{"formula": "film of cubic V3Ge(110) on cubic BaO(100)", "xc": "r²SCAN+rVV10", "shortest nearest-neighbor distance across the interface [Å]": 1.88, "interface dipole Δ [eV]": 2.84}
{"formula": "I4/mmm ZrH2(101) on I4mm Pb2ZrTiO6(110) [perovskite (100)]", "xc": "r²SCAN+rVV10", "shortest nearest-neighbor distance across the interface [Å]": 2.02, "interface dipole Δ [eV]": 0.95}
{"formula": "film of cubic ErSb(100) on monoclinic Y2SiO5(10-1)", "xc": "r²SCAN+rVV10", "shortest nearest-neighbor distance across the interface [Å]": 2.23, "interface dipole Δ [eV]": 0.57}
{"formula": "film of cubic DyH2(111) on tetragonal Si3Ge(112) [diamond structure (110)]", "xc": "r²SCAN+rVV10", "shortest nearest-neighbor distance across the interface [Å]": 2.79, "interface dipole Δ [eV]": -2.08}